Simulation summary

We ran CHGNet 0.3.0 (machine-learned potential) on CSi₃ (112̄0) in #156 (11.8 Å thick film) and found that its surface energy σ is 0.66 J m⁻².